Computed values

PET-OMat-S (machine-learned potential) predicts that the titanium cobalt nickel silicide Ti2CoNiSi2 (P21/m) has a bulk elastic modulus of 169 GPa.